First-principles data

tetragonal KLi2BaNb2As4 [P-4m2] / r²SCAN / E_f -0.7 eV/atom